Computed values

Crystal & System & Method & Remark & Dissociation energy at 0 K [eV] \\
\hline
gas-phase dissociation YCp2H⁺ (rearranged) → YCpH + Cp⁺ & - & ωB97M-V//ωB97X-D3(BJ) & not checked against measurements & 5.95 \\
gas-phase dissociation BCl2(hmds)⁺ → BCl2⁺ + hmds & hmds: bis(trimethylsilyl)amido & ωB97M-V//ωB97X-D3(BJ) & not checked against measurements & 4.39 \\
gas-phase dissociation Se(NEt2)(OH)⁻ → Se(OH)⁻ + NEt2 & - & ωB97M-V//ωB97X-D3(BJ) & not checked against measurements & 0.71 \\
gas-phase dissociation As(NEtMe)2(OH)⁺ → As(NEtMe)(OH) + NEtMe⁺ (rearranged) & - & ωB97M-V//ωB97X-D3(BJ) & not checked against measurements & 0.42 \\
gas-phase dissociation Zr(SiMe3)(OMe)3⁺ → Zr(OMe)3⁺ + SiMe3 & - & ωB97M-V//ωB97X-D3(BJ) & not checked against measurements & 1.57 \\
gas-phase dissociation Fe(acac)3⁻ → Fe(acac)2 + acac⁻ & acac: acetylacetonato & ωB97M-V//ωB97X-D3(BJ) & not checked against measurements & 1.34 \\
gas-phase dissociation InCl2(NMe2)⁺ → InCl2 + NMe2⁺ (rearranged) & - & ωB97M-V//ωB97X-D3(BJ) & not checked against measurements & 0.12 \\
gas-phase dissociation SnCl(NMe2)2⁺ → SnCl(NMe2) + NMe2⁺ (rearranged) & - & ωB97M-V//ωB97X-D3(BJ) & not checked against measurements; a ground state's spin is unsure; the ion is at best metastable & -0.56 \\